DFT results

r²SCAN gives WNbAs2P2 [Cm] a mean distance from the W site to its 11 nearest neighbours of 2.772 Å.